DFT results

According to PBE+D3(BJ), chalcopyrite MgSiN2 (space group I-42d) has a total energy with respect to the Pna21 structure of 26.52 meV/atom. According to LDA, Al2O3 (space group R-3, rhombohedral) (remark: doubtful: it includes the strain energy of another functional's geometry) has a total energy with respect to the Pna21 structure of 42.20 meV/atom. According to SevenNet-0 (machine-learned potential), fluorite-type SiO2 (space group Fm-3m) has a total energy with respect to the Pna21 structure of 1224 meV/atom. According to r2SCAN+D3(BJ), α-ZnCl2 (remark: doubtful: it includes the strain energy of another functional's geometry) has a total energy with respect to the Pna21 structure of -1.75 meV/atom.